DFT results

r2SCAN meta-GGA predicts that a V_O filled by one H in amorphous In-Sn-O, In:Sn = 1:1 (H bound to Sn/In at 1.81/2.29 Å, q = -1, no O closer to H than the one at 2.59 Å) (remark: a learned potential made the glass; this method's wavenumbers just missed their lab check) has a highest harmonic wavenumber of H of 1419 cm-1 and a Bader charge of H of -0.43 e. r2SCAN meta-GGA gives H_O (one H on an O site) in amorphous In-Sn-Zn oxide with In:Sn:Zn = 4:1:1 (H bound to a pair of In atoms at distances of 1.79 and 1.92 Å, q = +1, no O closer to H than the one at 2.61 Å) (remark: a learned potential made the glass; this method's wavenumbers just missed their lab check) a highest harmonic wavenumber of H of 1734 cm-1 and a Bader charge of H of -0.42 e.